First-principles data

compound	space group	system	theory	enthalpy of formation [eV atom⁻¹]
LiAuS	Fddd, #70	-	r²SCAN+rVV10	-0.79
Hf₄C₂O	C2/m, #12	-	r2SCAN	-1.41
GdCo₂Ni₂B	Cmm2, #35	-	r2SCAN	-0.28
monoclinic LaVO₄	-	-	HSE06	-3.13
Li₄GaF₇	F-43m, #216	-	r²SCAN+rVV10	-3.09
TaS₅	P2₁/m, #11	-	rev-vdW-DF2	-0.52
CeNi₄Zn	P-6m2, #187	-	r2SCAN	-0.30
Mn₂FeAl	Imm2, #44	-	r2SCAN	-0.16
ScMn₆Si₆	P6/mmm, #191	-	r2SCAN	-0.43
Zr3N2	R-3m	-	r2SCAN	-1.60
Cu₂CdGeS₄	Pc, #7	-	r2SCAN	-0.52
Ba₂SnTe₃	C2/c, #15	NM calculation	HSEsol	-1.41
ZrNiSb	Pnma, #62	-	r2SCAN	-0.69
HfSiSe	P4/nmm	-	r2SCAN	-1.10
RuCdIn2	P42/mnm	-	r²SCAN+rVV10	-0.10
Tb₃Ir₃Ga₈	Immm, #71	-	r2SCAN	-0.75